Simulation summary

At the r2SCAN+rVV10 level, amorphous 60La$_{2}$O$_{3}$-40Ga$_{2}$O$_{3}$ (mol%) (remark: a learned potential made the glass) shows a Cahill-Pohl minimum thermal conductivity at 300 K of 0.76 W/mK, a Cahill minimum lattice thermal conductivity κ$_{min}$ at high temperature of 0.83 W/mK, a longitudinal acoustic (LA) sound velocity v$_{LA}$ of 4.57 km s⁻¹ and a transverse speed of sound of 2.30 km s⁻¹. According to r2SCAN+rVV10, amorphous Ge$_{25}$Si$_{25}$Te$_{50}$ (remark: a learned potential made the glass; its conductivities tend to be high) has a Cahill-Pohl minimum thermal conductivity at 300 K of 0.33 W/mK, a Cahill minimum lattice thermal conductivity κ$_{min}$ at high temperature of 0.34 W/mK, a longitudinal acoustic (LA) sound velocity v$_{LA}$ of 2.83 km s⁻¹ and a transverse speed of sound of 1.59 km s⁻¹. At the r2SCAN+rVV10 level, amorphous Ga$_{20}$Ge$_{16}$S$_{50}$Se$_{14}$ (remark: a learned potential made the glass; its conductivities tend to be high) shows a Cahill-Pohl minimum thermal conductivity at 300 K of 0.42 W/mK, a Cahill minimum lattice thermal conductivity κ$_{min}$ at high temperature of 0.43 W/mK, a longitudinal acoustic (LA) sound velocity v$_{LA}$ of 3.16 km s⁻¹ and a transverse speed of sound of 1.78 km s⁻¹. At the r2SCAN+rVV10 level, amorphous Pb10Te90 oxide (remark: a learned potential made the glass) shows a Cahill-Pohl minimum thermal conductivity at 300 K of 0.53 W/mK, a Cahill minimum lattice thermal conductivity κ$_{min}$ at high temperature of 0.55 W/mK, a longitudinal acoustic (LA) sound velocity v$_{LA}$ of 2.97 km s⁻¹ and a transverse speed of sound of 1.69 km s⁻¹. According to r2SCAN+rVV10, amorphous Ge21Sb10Se60Te9 (remark: a learned potential made the glass; its conductivities tend to be high) has a Cahill-Pohl minimum thermal conductivity at 300 K of 0.24 W/mK, a Cahill minimum lattice thermal conductivity κ$_{min}$ at high temperature of 0.25 W/mK, a longitudinal acoustic (LA) sound velocity v$_{LA}$ of 2.12 km s⁻¹ and a transverse speed of sound of 1.13 km s⁻¹. According to r2SCAN+rVV10, amorphous Hf54Zr46 oxynitride with 50% N (remark: a learned potential made the glass) has a Cahill-Pohl minimum thermal conductivity at 300 K of 0.97 W/mK, a Cahill minimum lattice thermal conductivity κ$_{min}$ at high temperature of 1.1 W/mK, a longitudinal acoustic (LA) sound velocity v$_{LA}$ of 5.34 km s⁻¹ and a transverse speed of sound of 2.77 km s⁻¹. At the r2SCAN+rVV10 level, amorphous 85.7SiO$_{2}$-14.3La$_{2}$O$_{3}$ (mol%) (remark: a learned potential made the glass) shows a Cahill-Pohl minimum thermal conductivity at 300 K of 0.89 W/mK, a Cahill minimum lattice thermal conductivity κ$_{min}$ at high temperature of 0.98 W/mK, a longitudinal acoustic (LA) sound velocity v$_{LA}$ of 4.88 km s⁻¹ and a transverse speed of sound of 2.76 km s⁻¹. At the r2SCAN+rVV10 level, amorphous Si$_{20}$Te$_{80}$ (remark: a learned potential made the glass; its conductivities tend to be high) shows a Cahill-Pohl minimum thermal conductivity at 300 K of 0.23 W/mK, a Cahill minimum lattice thermal conductivity κ$_{min}$ at high temperature of 0.23 W/mK, a longitudinal acoustic (LA) sound velocity v$_{LA}$ of 2.15 km s⁻¹ and a transverse speed of sound of 1.19 km s⁻¹. At the r2SCAN+rVV10 level, amorphous 57.8HfO$_{2}$-26.6SiO$_{2}$-9.2Lu$_{2}$O$_{3}$-6.4Al$_{2}$O$_{3}$ (mol%) (remark: a learned potential made the glass) shows a Cahill-Pohl minimum thermal conductivity at 300 K of 0.88 W/mK, a Cahill minimum lattice thermal conductivity κ$_{min}$ at high temperature of 0.97 W/mK, a longitudinal acoustic (LA) sound velocity v$_{LA}$ of 4.62 km s⁻¹ and a transverse speed of sound of 2.50 km s⁻¹. At the r2SCAN+rVV10 level, amorphous 62.7ZrO$_{2}$-19Ta$_{2}$O$_{5}$-11.8Al$_{2}$O$_{3}$-6.5SiO$_{2}$ (mol%) (remark: a learned potential made the glass) shows a Cahill-Pohl minimum thermal conductivity at 300 K of 0.97 W/mK, a Cahill minimum lattice thermal conductivity κ$_{min}$ at high temperature of 1.1 W/mK, a longitudinal acoustic (LA) sound velocity v$_{LA}$ of 5.14 km s⁻¹ and a transverse speed of sound of 2.74 km s⁻¹. At the r2SCAN+rVV10 level, amorphous Si$_{0.95}$Zr$_{0.05}$ON$_{0.667}$ (remark: a learned potential made the glass; the cells have voids) shows a Cahill-Pohl minimum thermal conductivity at 300 K of 1.2 W/mK, a Cahill minimum lattice thermal conductivity κ$_{min}$ at high temperature of 1.5 W/mK, a longitudinal acoustic (LA) sound velocity v$_{LA}$ of 7.26 km s⁻¹ and a transverse speed of sound of 4.23 km s⁻¹. According to r2SCAN+rVV10, amorphous As$_{39}$Se$_{42}$S$_{19}$ (remark: a learned potential made the glass; its conductivities tend to be high) has a Cahill-Pohl minimum thermal conductivity at 300 K of 0.28 W/mK, a Cahill minimum lattice thermal conductivity κ$_{min}$ at high temperature of 0.28 W/mK, a longitudinal acoustic (LA) sound velocity v$_{LA}$ of 2.27 km s⁻¹ and a transverse speed of sound of 1.20 km s⁻¹. At the r2SCAN+rVV10 level, amorphous Ge28Sb19Te28Se25 (remark: a learned potential made the glass; its conductivities tend to be high) shows a Cahill-Pohl minimum thermal conductivity at 300 K of 0.29 W/mK, a Cahill minimum lattice thermal conductivity κ$_{min}$ at high temperature of 0.29 W/mK, a longitudinal acoustic (LA) sound velocity v$_{LA}$ of 2.46 km s⁻¹ and a transverse speed of sound of 1.35 km s⁻¹. According to r2SCAN+rVV10, amorphous Hf$_{0.62}$Y$_{0.38}$O$_{0.886}$N$_{0.616}$ (remark: a learned potential made the glass) has a Cahill-Pohl minimum thermal conductivity at 300 K of 0.84 W/mK, a Cahill minimum lattice thermal conductivity κ$_{min}$ at high temperature of 0.92 W/mK, a longitudinal acoustic (LA) sound velocity v$_{LA}$ of 4.74 km s⁻¹ and a transverse speed of sound of 2.45 km s⁻¹. According to r2SCAN+rVV10, amorphous 70.9Ga$_{2}$O$_{3}$-29.1ZrO$_{2}$ (mol%) (remark: a learned potential made the glass) has a Cahill-Pohl minimum thermal conductivity at 300 K of 1.1 W/mK, a Cahill minimum lattice thermal conductivity κ$_{min}$ at high temperature of 1.2 W/mK, a longitudinal acoustic (LA) sound velocity v$_{LA}$ of 5.62 km s⁻¹ and a transverse speed of sound of 2.92 km s⁻¹. According to r2SCAN+rVV10, amorphous Zr$_{0.8}$Mg$_{0.12}$Sr$_{0.08}$O$_{1.377}$N$_{0.282}$ (remark: a learned potential made the glass) has a Cahill-Pohl minimum thermal conductivity at 300 K of 1.0 W/mK, a Cahill minimum lattice thermal conductivity κ$_{min}$ at high temperature of 1.2 W/mK, a longitudinal acoustic (LA) sound velocity v$_{LA}$ of 5.75 km s⁻¹ and a transverse speed of sound of 3.04 km s⁻¹.